Simulation summary

With r2SCAN molecular dynamics, we obtain for the recoil ejection of OH from the surface of rearranged form of amorphous HfO2 with F, then modified (added HF: 0.8 per nm²) (OH with 2 O-Hf bonds to the surface given 11.13 eV of translational energy straight out along the normal, its O starting 2.52 Å under the highest atom, single run in a 1.19 nm² cell at 0 K) (remark: a learned potential made the glass) a maximum slab-atom displacement d_max as the OH clears the surface of 1.79 Å.